First-principles data

Calculations on ThCo2Al10 in Cmcm, No. 63 with r2SCAN yield a net magnetization of 0.0 Bohr magnetons per atom.
With r2SCAN, we obtain for AgZn2InTe4 in I-4, No. 82 a net magnetization of 0.0 Bohr magnetons per atom.
With r2SCAN+U, we obtain for MgFeGe2O6 in C2/c, No. 15 a net magnetization of 0.0 Bohr magnetons per atom.
Calculations on Zr4BN in I-4m2 with r2SCAN yield a net magnetization of 0.0 Bohr magnetons per atom.
Calculations on CsAgCl4 in C2/c, No. 15 with rev-vdW-DF2 yield a net magnetization of 0.0 Bohr magnetons per atom.
With HSE06, we obtain for Dy2(SeO4)3 in Pbcn (remark: 4f moments left out) a net magnetization of 0.0 Bohr magnetons per atom.
With r2SCAN, we obtain for Sc2BeSi3 in P6/mmm a net magnetization of 0.0 Bohr magnetons per atom.
With r2SCAN, we obtain for Mn3Pd7 in C2/m, No. 12 a net magnetization of 0.0 Bohr magnetons per atom.
With HSE06, we obtain for CuMg2InS4 in I-42m a net magnetization of 0.0 Bohr magnetons per atom.
With r2SCAN, we obtain for Ni3Sn in Pmmn, No. 59 a net magnetization of 0.0 Bohr magnetons per atom.
With r2SCAN, we obtain for Hf2CS MAX phase in P63/mmc a net magnetization of 0.0 Bohr magnetons per atom.
With r2SCAN, we obtain for TiCrB4 in P6/mmm, No. 191 a net magnetization of 0.3 Bohr magnetons per atom.
With r2SCAN, we obtain for CdIn4P4S in R3m a net magnetization of 0.0 Bohr magnetons per atom.
Calculations on Y2S3 in R-3c, No. 167 with r2SCAN yield a net magnetization of 0.0 Bohr magnetons per atom.
Calculations on Mg2Co3AlS8 in R-3m, No. 166 with r2SCAN yield a net magnetization of 0.0 Bohr magnetons per atom.
With r2SCAN, we obtain for Sc5Si3 in P63/mcm, No. 193 a net magnetization of 0.0 Bohr magnetons per atom.
With r2SCAN, we obtain for K5AuP2 in P63/mmc a net magnetization of 0.0 Bohr magnetons per atom.
Calculations on SrInCl3 in Cmcm, No. 63 with rev-vdW-DF2 yield a net magnetization of 0.0 Bohr magnetons per atom.
With r2SCAN+rVV10, we obtain for Cd2MnTe3 in P3m1, No. 156 a net magnetization of 0.0 Bohr magnetons per atom.
Calculations on ScAu4In in F-43m with r2SCAN yield a net magnetization of 0.0 Bohr magnetons per atom.
Calculations on Li3ScBi2 in P-3m1, No. 164 with r2SCAN yield a net magnetization of 0.0 Bohr magnetons per atom.
Calculations on AgMgGaTe3 in C2221, No. 20 with r2SCAN+rVV10 yield a net magnetization of 0.0 Bohr magnetons per atom.
Calculations on KMgBi in P4/nmm with r2SCAN yield a net magnetization of 0.0 Bohr magnetons per atom.
With r2SCAN+rVV10, we obtain for Zr3GeO8 in I-42m a net magnetization of 0.0 Bohr magnetons per atom.